Task: estimate the rev-vdW-DF2 result for a 1,3-cyclohexadiene molecule adsorbed on the (100) surface of rhodium (chd: 1,3-cyclohexadiene).
Answer: zero-point energy change on adsorption -0.03 eV, net Bader charge on the adsorbate -0.11 e, work function change on adsorption (one adsorbate per 1.16 nm²) -0.88 eV and highest harmonic wavenumber of the adsorbate 3056 cm-1

Task: estimate the rev-vdW-DF2 result for CH3CHO adsorbed on Al-terminated NiAl(100).
Answer: zero-point energy change on adsorption 0.05 eV, net Bader charge on the adsorbate -1.64 e, work function change on adsorption (one adsorbate per 1.0 nm²) -0.25 eV and highest harmonic wavenumber of the adsorbate 2991 cm-1

Task: estimate the rev-vdW-DF2 result for Al(CH3)Cl2 on Al/Cu-terminated θ-CuAl2(101).
Answer: zero-point energy change on adsorption 0.01 eV, net Bader charge on the adsorbate -0.31 e, work function change on adsorption (one adsorbate per 1.41 nm²) 0.01 eV and highest harmonic wavenumber of the adsorbate 3012 cm-1

Q: What does rev-vdW-DF2 give for adsorbed SiHBr3 on Si-terminated Mo5Si3(110)?
A: The zero-point energy change on adsorption is -0.02 eV, the net Bader charge on the adsorbate is -0.07 e, the work function change on adsorption (one adsorbate per 1.01 nm²) is -0.16 eV and the highest harmonic wavenumber of the adsorbate is 1916 cm-1.